Computed values

Within r2SCAN, Sc₂CS [I-42d, tetragonal] is found to have a formation energy per atom of -1.2 eV atom⁻¹.
Nb₄C₃ [R3m, rhombohedral] was studied in BEEF-vdW (remark: doubtful: it includes the strain energy of another functional's geometry), where its formation energy per atom equals -0.5 eV atom⁻¹.
Within r2SCAN, ordered AgAlSe₁.₅Te₀.₅ [C2, monoclinic] is found to have a formation energy per atom of -0.7 eV atom⁻¹.
ZrWPtS₆ [P3m1, trigonal] was studied in LDA (remark: doubtful: it includes the strain energy of another functional's geometry), where its formation energy per atom equals -0.9 eV atom⁻¹.
Zr₂HgN [Cmcm, orthorhombic] was studied in rev-vdW-DF2 (remark: doubtful: it includes the strain energy of another functional's geometry), where its formation energy per atom equals -1.2 eV atom⁻¹.
In₄As₃Bi [Amm2, orthorhombic] was studied in r2SCAN, where its formation energy per atom equals -0.3 eV atom⁻¹.
Within PBEsol+D3(BJ)+SOC, PoTe₃Se₈ [P2/m, monoclinic] (remark: doubtful: it includes the strain energy of another functional's geometry) is found to have a formation energy per atom of 0.0 eV atom⁻¹.
Within HSE06, Zr₂W₃Al [R-3m, rhombohedral] (remark: doubtful: it includes the strain energy of another functional's geometry) is found to have a formation energy per atom of -0.1 eV atom⁻¹.